NiRh$_{3}$ (space group P6$_{3}$/mmc) by PET-OMat-S (machine-learned potential) => wavenumber of the lowest-lying optical phonon at the Brillouin zone centre (negative if imaginary) 95.12 cm-1
In$_{5}$Sb$_{3}$S (space group P6$_{3}$/mcm) by PET-OMAD-S (machine-learned potential) => wavenumber of the lowest-lying optical phonon at the Brillouin zone centre (negative if imaginary) -41.69 cm-1
CsRbZn2Bi2 (space group P4mm) by PET-MAD-S 1.6 (machine-learned potential) => wavenumber of the lowest-lying optical phonon at the Brillouin zone centre (negative if imaginary) 37.45 cm-1
RbMg4Sb3 (space group P4/mmm) by PBE0 => wavenumber of the lowest-lying optical phonon at the Brillouin zone centre (negative if imaginary) 37.65 cm-1